DFT results

When Rb2TeO2F4 in I4/m (-0.75% uniaxial strain along [100]) is calculated with HSE06, the unit-cell parameter c is 10.02 Å, the volumetric mass density is 3.754 g/cm^3, the average nearest-neighbor distance ⟨d_NN⟩ is 2.124 Å, the shortest Te–neighbor distance in the first coordination shell is 1.801 Å, the longest Te–neighbour distance in the first coordination sphere is 1.935 Å and the average lateral strain is 0.225 %.